First-principles data

Compound	Symmetry	System	Theory	Remark	Result
Cd2Si2P3As	C2	-	GGA-PBEsol	-	heat of formation -0.2 eV atom⁻¹
SiO2	Cc	+1.6% biaxial strain in the (010) plane	non-SCC DFTB (tight binding)	-	elastic strain energy 1.761 meV per atom; average in-plane stress (σxx + σyy)/2 (tensile > 0) 1.240 GPa
Sn2CuIn	P4/mmm	-	r2SCAN-L	-	calculated electronic band gap 0.0 eV
Nb4CSb2P	P-3m1	-	PET-OMat-S (machine-learned potential)	without LO-TO splitting	highest optical phonon frequency at Γ 518 cm⁻¹
BaMgNa2V2O8	P-3	-	HSE06	without LO-TO splitting	highest optical phonon frequency at Γ 930 cm⁻¹
Fr2CaTe2	Ibam	-	PET-MAD-S 1.6 (machine-learned potential)	-	lowest zone-centre optic mode frequency (negative when imaginary) 24.32 cm⁻¹
wurtzite zinc sulphide	P63mc	-2.4% strain along [11-20], no Poisson relaxation	optB88-vdW	-	elastic strain energy 4.365 meV per atom; uniaxial normal stress (compression negative) -2.929 GPa
Co2AlSi	Fm-3m	-	vdW-DF2	-	volume per atom 12 Å3/atom